{"formula": "hexagonal Cu3FeO9Rh4", "sg": "P-6m2", "xc": "r2SCAN+U", "remark": "the magnetic order is undecided", "largest atomic moment [μB]": 3.71, "magnetisation [T]": 0.10, "lead of parallel spins over the best other order [meV per magnetic atom]": -324}
{"formula": "monoclinic Au3CuTe4", "sg": "C2/m", "xc": "r2SCAN+rVV10", "theoretical band gap [eV]": 0.00}
{"formula": "orthorhombic InN4Y3", "sg": "Cmmm", "xc": "r²SCAN", "shear modulus [GPa]": 106, "Young's modulus [GPa]": 264}
{"formula": "orthorhombic Fe2O5", "sg": "Imm2", "xc": "r2SCAN+U", "weak magnetisation μ0M [mT]": 3.8}
{"formula": "Sr2MnS3", "sg": "Pnma", "xc": "r²SCAN", "net magnetic moment [μB per atom]": 0.00}
{"formula": "monoclinic Cu7O6", "sg": "P2/m", "xc": "r²SCAN", "largest atomic moment [μB]": 0.58, "magnetisation [T]": 0.00, "lead of parallel spins over the best other order [meV per magnetic atom]": -34.5}
{"formula": "monoclinic Fe2HfLa", "sg": "P2_1/m", "xc": "r²SCAN", "density [g/cm³]": 8.92, "energy above competing phases [meV/atom]": 89, "cohesive energy [eV/atom]": 5.01, "states at Fermi level [per eV per atom]": 0.65}
{"formula": "MnIrAl", "sg": "I4/mmm", "xc": "r²SCAN", "volume [Å³ per atom]": 13.9}
{"formula": "tetragonal CuO6Sc2Te", "sg": "P4_2/mnm", "xc": "r2SCAN+rVV10", "net magnetic moment [μB per atom]": 0.00}
{"formula": "orthorhombic Mn3P4Y2", "sg": "Pnma", "xc": "r2SCAN+rVV10", "volume [Å³ per atom]": 20.0}
{"formula": "monoclinic FeIn2MnO6", "sg": "P2_1/c", "xc": "HSE", "theoretical band gap [eV]": 2.24}
{"formula": "tetragonal I2Sr", "sg": "P4_2/mnm", "xc": "r²SCAN", "relative energy of the fluorite form [meV per atom]": 34}
{"formula": "LiMgPdSn-type CoFeMnSi", "xc": "r²SCAN", "bulk modulus [GPa]": 238}
{"formula": "monoclinic GaMn3RuSb5", "sg": "P2_1/c", "xc": "r2SCAN+rVV10", "volume [Å³ per atom]": 20.9}
{"formula": "tetragonal NaPSr (0 0 1) surface", "sg": "P4/nmm", "xc": "r2SCAN+rVV10", "ionization potential [eV]": 2.38}
{"formula": "monoclinic BiSc3Te6", "sg": "C2/m", "xc": "r2SCAN+rVV10", "formation energy [eV per atom]": -1.09}
{"formula": "MnNiP", "sg": "P-62m", "xc": "r²SCAN", "bulk modulus [GPa]": 142}
{"formula": "triclinic Fe2S5SbSc", "sg": "P-1", "xc": "r2SCAN+rVV10", "volume [Å³ per atom]": 22.3}
{"formula": "Zr2GeO2", "sg": "Cmcm", "xc": "r²SCAN", "formation energy [eV per atom]": -2.52}
{"formula": "Al2WN4", "sg": "P63/mmc", "xc": "r²SCAN", "volume [Å³ per atom]": 10.1}
{"formula": "hexagonal Ba5Fe4KMgO19RbW2", "sg": "P6_3mc", "xc": "r²SCAN", "volume [Å³ per atom]": 14.6}
{"formula": "tetragonal AlAs4GaMgSn", "sg": "I-4", "xc": "r2SCAN+rVV10", "net magnetic moment [μB per atom]": 0.00}
{"formula": "Ti2C", "sg": "Fd-3m", "xc": "r²SCAN", "density [g/cm³]": 4.47, "energy above competing phases [meV/atom]": 5, "cohesive energy [eV/atom]": 6.41, "states at Fermi level [per eV per atom]": 0.38}
{"formula": "tetragonal GaNi6Pt", "sg": "P4/mmm", "xc": "GGA-PBEsol", "density [g/cm³]": 11.23, "energy above competing phases [meV/atom]": 45, "states at Fermi level [per eV per atom]": 1.63}